Computed values

Task: estimate the r2SCAN+rVV10 result for the reaction O-H* + Co(EtCp)2 → O-Co(EtCp)* + EtCpH (first ligand exchange) on low-cristobalite SiO2(101) with 4.9 single silanol groups per square nanometre (in-plane supercell area 1.63 nm²) (remark: this method missed its lab check on barriers; a spin crossing wasn't calculated; its electronic state is in doubt).
Answer: overall barrier (largest rise from any state to a later one, desorption included) 1.62 eV